With r2SCAN, we obtain for Cu3MgScSe4 (space group P-43m) (at 300 K) a frequency at 50% cumulative lattice thermal conductivity for 100 nm grains of 43 cm⁻¹ and a frequency at 90% cumulative lattice thermal conductivity for 100 nm grains of 142 cm⁻¹.
Calculations on Rb₂NaMnO₄ (space group #11) (evaluated at temperature T = 300 K) with r²SCAN+U yield a frequency at 50% cumulative lattice thermal conductivity for 100 nm grains of 47 cm⁻¹ and a frequency at 90% cumulative lattice thermal conductivity for 100 nm grains of 264 cm⁻¹.
Calculations on groutite (MnO(OH)) (evaluated at temperature T = 300 K) with r²SCAN+U yield a frequency at 50% cumulative lattice thermal conductivity for 100 nm grains of 142 cm⁻¹ and a frequency at 90% cumulative lattice thermal conductivity for 100 nm grains of 299 cm⁻¹.
Calculations on Zn₂InGaO₅ (space group #194) (evaluated at temperature T = 300 K) with r2SCAN yield a frequency at 50% cumulative lattice thermal conductivity for 100 nm grains of 106 cm⁻¹ and a frequency at 90% cumulative lattice thermal conductivity for 100 nm grains of 215 cm⁻¹.
Calculations on Li₂CoGeS₄ (space group #7) (evaluated at temperature T = 600 K) with r2SCAN yield a frequency at 50% cumulative lattice thermal conductivity for 100 nm grains of 59 cm⁻¹ and a frequency at 90% cumulative lattice thermal conductivity for 100 nm grains of 128 cm⁻¹.
Calculations on SrGeIrO₆ (space group #163) (evaluated at temperature T = 300 K) with r2SCAN yield a frequency at 50% cumulative lattice thermal conductivity for 100 nm grains of 74 cm⁻¹ and a frequency at 90% cumulative lattice thermal conductivity for 100 nm grains of 167 cm⁻¹.
Calculations on Y₃Sc₂Al₃O₁₂ garnet (evaluated at temperature T = 600 K) with r2SCAN yield a frequency at 50% cumulative lattice thermal conductivity for 100 nm grains of 65 cm⁻¹ and a frequency at 90% cumulative lattice thermal conductivity for 100 nm grains of 330 cm⁻¹.
Calculations on LaGaTe₂ (space group #11) (evaluated at temperature T = 300 K) with r²SCAN+rVV10 yield a frequency at 50% cumulative lattice thermal conductivity for 100 nm grains of 34 cm⁻¹ and a frequency at 90% cumulative lattice thermal conductivity for 100 nm grains of 107 cm⁻¹.
With r²SCAN+U, we obtain for 9R-BaMnO₃ (evaluated at temperature T = 300 K) a frequency at 50% cumulative lattice thermal conductivity for 100 nm grains of 93 cm⁻¹ and a frequency at 90% cumulative lattice thermal conductivity for 100 nm grains of 376 cm⁻¹.
With r²SCAN+rVV10, we obtain for CrSbS4 (space group C2/m) (at 600 K) a frequency at 50% cumulative lattice thermal conductivity for 100 nm grains of 88 cm⁻¹ and a frequency at 90% cumulative lattice thermal conductivity for 100 nm grains of 163 cm⁻¹.
Calculations on Ca2VO3(AsO4) (space group Cm) (at 300 K) with r2SCAN yield a frequency at 50% cumulative lattice thermal conductivity for 100 nm grains of 85 cm⁻¹ and a frequency at 90% cumulative lattice thermal conductivity for 100 nm grains of 262 cm⁻¹.
With r2SCAN, we obtain for AgZnPdF₆ (space group #15) (evaluated at temperature T = 300 K) a frequency at 50% cumulative lattice thermal conductivity for 100 nm grains of 47 cm⁻¹ and a frequency at 90% cumulative lattice thermal conductivity for 100 nm grains of 124 cm⁻¹.